Sn at the Σ9 (221)[1-10] symmetric tilt grain boundary in bcc Mo, substituting for Mo, 1.12 solute atoms per nm² | DFT-r2SCAN | smallest distance between an tin atom and any molybdenum atom: 2.83 Å | q_Bader(Sn solute): -0.05 e | GB expansion along the plane normal, referenced to the clean GB: 0.05 Å